formula  symmetry  system  method  remark  result  expt.
SnGe2C2  Imm2  -  HSE06  -  electronic DOS in a window of about ±0.2 eV centered on the Fermi energy 0.119 states/eV per atom  -
InGaAlBSb₄  Pm, #6  -  PBEsol  -  electronic DOS in a window of about ±0.4 eV centered on the Fermi energy 0.097 states/eV per atom; polycrystalline shear modulus in the Voigt-Reuss-Hill approximation 29.75 GPa; VRH-averaged elastic modulus E 75.69 GPa; Γ-point frequency of the computational cell's topmost phonon branch 487.3 cm⁻¹; InGaAl₂Sb₄–InGaB₂Sb₄ mixing energy (Amm2 endmembers as reference) 35.33 meV atom⁻¹; νH 0.272  -
NbWTe₄  Cm, #8  -  LDA  -  calculated Eg 0.0 eV  -
perovskite KTaO₃  -  -  r2SCAN50  -  calculated Eg 6.7 eV  band gap 3.5 eV (perovskite, approximate)
Pd₂Sn₃  P-3m1, #164  -  LAK  -  formation energy from the elements -0.1 eV/atom  -
Mn2SnS4  Cmmm  -  PBEsol  without LO-TO splitting  highest Γ-point phonon frequency 303 cm⁻¹  -
LiZn₂ScSe₄  I-42m, #121  on the lattice of LiZn2GaSe4  vdW-DF2  -  calculated minimum direct band gap 1.905 eV  -
MgAgCl3  P-31m  -1.2% biaxial strain in the (11-20) plane  PBEsol  -  strain energy per atom 0.802 meV atom⁻¹; mean in-plane stress (negative in compression) -0.487 GPa  -